With hybrid DFT (HSE06), we obtain for the N_O defect in rock-salt magnesium oxide (energetically preferred configuration in each charge state) (remark: not checked against measurements) an isotropic principal value of the elastic dipole (positive if it expands the crystal) (charge -1, Fermi level at the valence band top) of 5.2 eV.

Calculations on an O atom (neighbours Zn at 1.94 Å (which has 4 O), In at 2.08 Å (6 O), In at 2.17 Å (6 O), In at 2.18 Å (5 O); 2.93 Å from the defect) at an O vacancy holding two H (charge 0; as two H on metals; the missing O was bonded to 4 In; nearest metals In at 2.1 Å, In at 2.1 Å, In at 2.3 Å, In at 2.5 Å and In at 3.5 Å) in amorphous In-Zn oxide (In:Zn = 1:1) with LAK on r2SCAN geometries (remark: such values missed their lab check; a learned potential made the glass; includes a lasting rearrangement of the glass; the sign means little, as η is near 1) yield a quadrupole coupling C_Q of ¹⁷O of 1.80 MHz and a field-gradient asymmetry η of 0.96.